Q: What does r²SCAN give for a H–O defect pair (Hᵢ–Oᵢ) in monoclinic hafnia (defect charge of -1) (remark: such values missed their lab check)?
A: The initial-state O 1s binding-energy shift from the perfect crystal (one atom 2.8 Å from the defect's centre) is -0.18 eV, the initial-state O 1s binding-energy shift from the perfect crystal (one atom 2.9 Å from the defect's centre) is -0.17 eV, the initial-state O 1s binding-energy shift from the perfect crystal (one atom 4.4 Å from the defect's centre) is -0.28 eV and the initial-state O 1s binding-energy shift from the perfect crystal (one atom 4.5 Å from the defect's centre) is -0.33 eV.

Q: What does r²SCAN give for an oxygen–zinc divacancy (V_{O}–V_{Zn}) in InGaZnO₄ (IGZO) in P2/m, No. 10 (host with row-type Ga–Zn order, defect in charge state 0 on the O site (neighbors: 2 Ga at 1.88–2.15 Å, 2 Zn at 1.97 Å)) (remark: such values missed their lab check)?
A: The initial-state O 1s binding-energy shift from the perfect crystal (one atom 3.1 Å from the defect's centre, the higher in value of 2 sorts there) is 0.82 eV, the initial-state O 1s binding-energy shift from the perfect crystal (one atom 3.3 Å from the defect's centre) is 0.28 eV, the initial-state O 1s binding-energy shift from the perfect crystal (one atom 4.2 Å from the defect's centre, the lower in value of 2 sorts there) is 0.29 eV and the initial-state O 1s binding-energy shift from the perfect crystal (one atom 4.2 Å from the defect's centre, the higher in value of 2 sorts there) is 0.36 eV.

Q: What does r²SCAN give for C on O's site next to interstitial Ga in β-Ga2O3 in C2/m (charge +3, on the Ga site with 4 O at 1.84 to 1.87 Å and the O site with 3 Ga at 1.84 to 1.94 Å) (remark: such values missed their lab check)?
A: The initial-state O 1s binding-energy shift from the perfect crystal (one atom 1.8 Å from the defect's centre) is 2.48 eV, the initial-state O 1s binding-energy shift from the perfect crystal (one atom 2.1 Å from the defect's centre) is 1.24 eV, the initial-state O 1s binding-energy shift from the perfect crystal (one atom 2.4 Å from the defect's centre) is 0.72 eV, the initial-state O 1s binding-energy shift from the perfect crystal (one atom 2.7 Å from the defect's centre) is 3.11 eV, the initial-state O 1s binding-energy shift from the perfect crystal (one atom 3.0 Å from the defect's centre) is 1.53 eV and the initial-state O 1s binding-energy shift from the perfect crystal (one atom 3.2 Å from the defect's centre) is 1.70 eV.

Task: estimate the r²SCAN result for a C–C defect pair (C_{O}–C_{O}) in α-aluminum oxide in R-3c, No. 167 (defect charge of -2) (remark: such values missed their lab check).
Answer: initial-state O 1s binding-energy shift from the perfect crystal (one atom 2.5 Å from the defect's centre) -1.93 eV, initial-state O 1s binding-energy shift from the perfect crystal (mean over 3 atoms 2.6 Å from the defect's centre) -1.15 eV, initial-state O 1s binding-energy shift from the perfect crystal (one atom 3.1 Å from the defect's centre) -0.90 eV, initial-state O 1s binding-energy shift from the perfect crystal (one atom 3.5 Å from the defect's centre, the lower in value of 2 sorts there) -1.04 eV and initial-state O 1s binding-energy shift from the perfect crystal (one atom 3.5 Å from the defect's centre, the higher in value of 2 sorts there) -0.91 eV